{"compound": "amorphous InGaZnO4 generated with a cooling rate of 3 K/ps", "system": "Zn atom (bonded to 5 O; 3.22 Å from the defect) at an O vacancy (charge +2; the missing O was bonded to 1 In, 1 Ga and 1 Zn; nearest metals Ga at 2.2 Å, In at 2.3 Å, Zn at 2.3 Å, Zn at 2.7 Å and Zn at 3.2 Å)", "method": "r2SCAN", "remark": "not checked against measurements; a learned potential made the glass; without the cell's charged background, about 0.2 eV higher per unit of positive charge; with the core hole its sign may differ", "initial-state zinc 1s core-electron binding energy minus its mean value in the film without defects [eV]": -0.18, "initial-state ΔBE(Zn 1s) vs. the same atom without the defect [eV]": -0.41}
{"compound": "amorphous multicomponent oxide with In, Ga and Zn cations in a mole ratio of 1:1:4", "system": "Zn atom (bonded to 4 O; 3.78 Å from the defect) at an O vacancy holding one H (charge -1; as H on metal; the missing O was bonded to 1 Ga and 2 Zn; nearest metals Zn at 1.6 Å, Zn at 1.7 Å, Zn at 2.1 Å, Zn at 2.2 Å and Zn at 3.3 Å)", "method": "r2SCAN", "remark": "not checked against measurements; a learned potential made the glass; it may ionize in a larger cell; metals trap two of the electrons, and in HSE06 such forms are almost never as stable as charge +1; includes a lasting rearrangement of the glass; without the cell's charged background, about 0.2 eV higher per unit of positive charge; with the core hole its sign may differ", "initial-state zinc 1s core-electron binding energy minus its mean value in the film without defects [eV]": -0.30, "initial-state ΔBE(Zn 1s) vs. the same atom without the defect [eV]": -0.20}
{"compound": "amorphous In-Zn oxide (In:Zn = 1:5)", "system": "Zn atom (bonded to 4 O; 3.90 Å from the defect) at interstitial H (charge -1; as H on metal; nearest metals Zn at 1.7 Å, Zn at 1.7 Å, In at 2.7 Å, In at 3.0 Å and Zn at 3.0 Å)", "method": "r2SCAN", "remark": "not checked against measurements; a learned potential made the glass; usually not the lowest form at this charge; without the cell's charged background, about 0.2 eV higher per unit of positive charge; with the core hole its sign may differ", "initial-state zinc 1s core-electron binding energy minus its mean value in the film without defects [eV]": 0.11, "initial-state ΔBE(Zn 1s) vs. the same atom without the defect [eV]": 0.07}
{"compound": "amorphous multicomponent oxide with In, Ga and Zn cations in a mole ratio of 1:3:2", "system": "Zn atom (bonded to 5 O; to 4 O without the defect; 2.75 Å from the defect) at interstitial H (charge +1; as a hydroxyl; nearest metals Zn at 2.4 Å, Zn at 2.5 Å, In at 2.6 Å, Zn at 2.7 Å and Zn at 3.0 Å)", "method": "r2SCAN", "remark": "not checked against measurements; a learned potential made the glass; without the cell's charged background, about 0.2 eV higher per unit of positive charge; with the core hole its sign may differ", "initial-state zinc 1s core-electron binding energy minus its mean value in the film without defects [eV]": -0.13, "initial-state ΔBE(Zn 1s) vs. the same atom without the defect [eV]": 0.25}